With PBEsol, we obtain for the monoclinic Zr₂NiCu(001) surface in P2₁/m, no. 11 (17.8-Å-thick slab) a density of states N(E) averaged over approximately E_F ± 0.2 eV of 0.981 states/eV per atom. With PBEsol, we obtain for the orthorhombic CaCoGa₄(001) surface in Pmma, no. 51 (20.3-Å-thick slab) a calculated electronic band gap of 0.00 eV. Calculations on the monoclinic ordered Hg₀.₅Zn₀.₅S₀.₅Se₀.₅(010) surface in Pm, no. 6 (18.1-Å-thick slab) with PBEsol yield a VBM depth below vacuum of 5.47 eV. With HSE03, we obtain for a neutral vacant Na site (site 2 of 2) in rhombohedral Na₂YInI₆ in R3, no. 146 (periodic cell with 30 atoms) a calculated largest gap near E_F of 2.120 eV, a calculated gap between the highest occupied and lowest unoccupied levels of 0.350 eV, a net spin magnetisation per cell of 1 μB and a maximum spin magnetic moment on a single atom of 0.341 μB. Calculations on the rhombohedral AgTlO₂(112̄0) surface in R3̄m, no. 166 (6.9-Å-thick slab) with r2SCAN yield a γ_surf of 0.61 J/m^2. Calculations on a Fe atom occupying a Si lattice site in alpha-dicobalt silicide (1 of 8 replaced) with MACE-MPA-0 (machine-learned potential) yield a substitution energy E_sub of 1.88 eV. Calculations on a neutral Co vacancy in BaCoS2O8 in R-3 (48-atom cell, from the pure elements) with HSE06 (remark: doubtful: it includes the strain energy of another functional's geometry) yield an E_f of 7.65 eV. With PBEsol, we obtain for Cu substituting for Ni in ScNi2Al in Fm-3m (1 in 16) a density of states N(E) averaged over approximately E_F ± 0.4 eV of 0.611 states/eV per atom. Calculations on the (010) surface of MnFe5Al6 in Cmmm (18.2 Å film) with PBEsol yield a density of states N(E) averaged over approximately E_F ± 0.2 eV of 0.965 states/eV per atom, a spin polarisation near the Fermi level of -52.53 % and a maximum spin magnetic moment on a single atom of 2.422 μB. Calculations on tetragonal LaPtAuGa₂ in P4/nmm, no. 129 with OFR2 (remark: doubtful: it includes the strain energy of another functional's geometry) yield an E_f of -0.91 eV/atom. With WC, we obtain for tetragonal Mn₄VFeAl₂ in P4/mmm, no. 123 (remark: doubtful) a density of states N(E) averaged over approximately E_F ± 0.4 eV of 0.882 states/eV per atom, a spin polarisation near the Fermi level of -31.91 % and a maximum spin magnetic moment on a single atom of 1.430 μB. Calculations on orthorhombic Sb₇As in Fmm2, no. 42 with N12-SX yield a calculated electronic band gap of 0.00 eV. With HSE06, we obtain for a neutral vacant Hf site (3-fold site) in monoclinic Hf₄SiC₂ in P2₁/m, no. 11 (periodic cell with 28 atoms) a density of states N(E) averaged over approximately E_F ± 0.4 eV of 0.330 states/eV per atom. With PBEsol, we obtain for a neutral vacant Si site (5-fold site) in tetragonal ordered LaPt₂Sn₀.₅Si₁.₅ in P4̄m2, no. 115 (periodic cell with 30 atoms) an avg. 1NN radial relaxation around the defect (+ outward, − inward) of 0.045 Å and a maximum atomic displacement in the host lattice of 0.214 Å. Calculations on the trigonal IrCo₄Ag₃(112̄0) surface in P3m1, no. 156 (6.7-Å-thick slab) with HSE06 yield a work function φ of 4.18 eV. Calculations on a Se atom occupying a P lattice site in triclinic Ba₅Bi₂P in P1̄, no. 2 (1 of 4 replaced) with r2SCAN yield a density of states N(E) averaged over approximately E_F ± 0.4 eV of 0.602 states/eV per atom.